Computed values

1. (010)-oriented high-pressure orthorhombic iron tetraphosphide surface, 10.1-Å-thick slab: HSE06 hybrid DFT VBM depth below vacuum 4.89 eV